First-principles data

Task: estimate the DFT-PBEsol result for AgIn3 (Pmmn).
Answer: enthalpy of formation 0.01 eV per atom

Q: What does DFT (r2SCAN) give for TaGe (F-43m)?
A: The enthalpy of formation is 0.97 eV per atom.

Task: estimate the DFT (r2SCAN) result for Hf4O5 (I4/m) (remark: doubtful).
Answer: enthalpy of formation -2.80 eV per atom

Task: estimate the DFT (r2SCAN) result for HfVPd10 (C2/m).
Answer: enthalpy of formation -0.42 eV per atom

Task: estimate the PET-OMat-S (machine-learned potential) result for NaCl-type HgS.
Answer: enthalpy of formation 0.04 eV per atom
Experimentally, HgS (cinnabar, P3121) has a formation enthalpy of -13.9 kcal/mol (298 K).

Q: What does DFT-PBEsol give for KFeSe3 (R-3m)?
A: The enthalpy of formation is -0.49 eV per atom.

Task: estimate the MACE-MPA-0 (machine-learned potential) result for Ir4BSi (C2/m).
Answer: enthalpy of formation -0.22 eV per atom

Q: What does DFT (LDA) give for Sr2CoBiO6 (I4/m) (remark: doubtful: it includes the strain energy of another functional's geometry)?
A: The enthalpy of formation is -2.12 eV per atom.

Q: What does OFR2 give for Ti2V3Rh (R-3m)?
A: The enthalpy of formation is -0.29 eV per atom.

Q: What does rev-vdW-DF2 give for HgF (P6_3mc)?
A: The enthalpy of formation is -0.95 eV per atom.
Experiment gives Hg2F2 (I4/mmm) a formation enthalpy of -485.34 kJ/mol (298 K).

Task: estimate the MACE-MPA-0 (machine-learned potential) result for Ba2Ir2Al7Ga (P2/m).
Answer: enthalpy of formation -0.49 eV per atom

Task: estimate the DFT-PBEsol result for PtSiS (Pca2_1).
Answer: enthalpy of formation -0.82 eV per atom

Q: What does rVV10 give for Ge3Cl2Br4 (P-3m1)?
A: The enthalpy of formation is -0.93 eV per atom.

Q: What does PET-OMAD-S (machine-learned potential) give for RhAgCu2 (Pmm2)?
A: The enthalpy of formation is 0.13 eV per atom.

Q: What does DFT-PBEsol give for Au3VTe4 (P-42m)?
A: The enthalpy of formation is -0.03 eV per atom.

Task: estimate the WC result for Sc6O (P-31m) (remark: doubtful: it includes the strain energy of another functional's geometry).
Answer: enthalpy of formation -0.87 eV per atom